1. scandium palladium silicide (Sc5PdSi4) [P4/mmm]: HSE12+SOC calculated Eg 0.00 eV